Br⁻ formation from gas-phase GeBr3⁻ by neutral loss of GeBr2
functional: ωB97M-V//ωB97X-D3(BJ)
remark: not checked against measurements
fragmentation energy at 0 K: 2.01 eV

O vacancy with added H near the interface of SiO2 on Si(001) (model 2), in the silicon, 0.8 Å away from interface 1
functional: r2SCAN
remark: one site in one model; shallow levels aren't counted; the passivant doesn't stay bonded at the defect; includes a wider rearrangement of the stack
stable charge state at the Si VBM: 1 e
most stable charge state for a Fermi level at the Si conduction-band edge: -1 e

bare W(110) versus AlN(0001), with NH2 on three in four of the top Al atoms and NH3 on the rest, initial uptake of tetrakis(dimethylamido)hafnium after the inhibitor acetic acid (100 Pa; a layer with a one-molecule gap in each cell wherever it stays), precursor at 10 Pa
functional: transition-state theory on r2SCAN+rVV10 (no better than guessing on published processes)
remark: this method missed its lab check on sticking probabilities; first steps on ideal surfaces, not a film's selectivity; this approach missed its lab check on selectivity; uptake on W(110) is rough
log10 of the uptake rate ratio of W(110) to AlN at 150 °C: -21.1
log10 of the uptake rate ratio of W(110) to AlN at 250 °C: -17.5
log10 of the uptake rate ratio of W(110) to AlN at 350 °C: -15.1

cubic Y2O3 (space group Ia-3, cubic), yttrium vacancy defect (VY), charge +1, spin 1, on the Y site with 6 O at a mean 2.28 Å, about C1 symmetry, nucleus: O with 3 Y at 2.28 to 2.40 Å, with the most spin
functional: HSE06
remark: the state is in doubt
isotropic ¹⁷O HFCC: -20.7 MHz
electron–nuclear dipolar coupling constant T for ¹⁷O (A∥ = A_iso + 2T): -63.6 MHz
¹⁷O quadrupole coupling constant: -16.4 MHz
EFG asymmetry (V_xx − V_yy)/V_zz: 0.01
Voronoi spin population of the atom: 0.900 electrons
integrated s spin density inside the atomic PAW sphere: 0.012 electrons

a free-standing (100) film of 3 cation layers cut from cubic (fluorite, Fm-3m) CeO2, bare
functional: r2SCAN+rVV10
remark: not checked against measurements
⟨M–O⟩ bond length of 2-coordinated surface O atoms: 2.16 Å
average Bader charge of 2-fold coordinated surface O: -1.12 e
⟨M–O⟩ bond length of 4-coordinated surface O atoms: 2.37 Å
average Bader charge of 4-fold coordinated surface O: -1.21 e

Σ33(714)[11-2] symmetric tilt GB in bcc Ta
functional: PBEsol
remark: the same calculation in r2SCAN missed its lab check; may depend on the cell's size
E_GB: 1.449 J/m2

the gas-phase reaction As(CF3)Cl2 → AsCl2 + CF3
functional: a collision-limit estimate on r2SCAN-D4//PBE0-D3(BJ)
remark: not checked against measurements
log10 of the upper limit to the high-pressure-limit rate constant (s⁻¹) at 200 °C: -4.8
log10 of the upper limit to the high-pressure-limit rate constant (s⁻¹) at 300 °C: -0.6
log10 of the upper limit to the high-pressure-limit rate constant (s⁻¹) at 400 °C: 2.3

non-crystalline Al2O3 with 7.2 surface OH groups per square nanometer, reaction C4H12NOSi* + H2 → C4H13NOSi + H* at a full inhibitor layer of bis(dimethylamino)dimethylsilane (bound by SiMe2(NMe2)2 + H* → SiC4H12N* + C2H7N; 1.8 per nm²), 1.11 nm² periodic slab, gas held at 10 Pa
functional: transition-state theory on r2SCAN+rVV10
remark: this method missed its lab check on layers' densities and losses; an unconfirmed saddle; one patch of a glass that a learned potential made; the slab has a lower form; with estimated vibrations
Arrhenius activation energy for reaction from the adsorbed state (250 °C): 1.93 eV
log10 of the first-order pre-exponential factor for reaction of the adsorbed species in s⁻¹ at 250 °C: 13.2
log10 of the rate constant from the adsorbed state in s⁻¹ at 250 °C: -5.4
log10 of the reactive sticking probability at 250 °C: -20.7